Calculations on an iridium-on-gallium substitution in IGZO (InGaZnO$_{4}$) (P2/m) (cation-ordered cell, M = 1 μB at charge +1, M = 2 μB at charge 0) with hybrid DFT (HSE06) yield a (0/+1) thermodynamic transition level above the valence band edge of 2.20 eV and a (0/+1) thermodynamic transition level below the conduction band edge of 0.82 eV.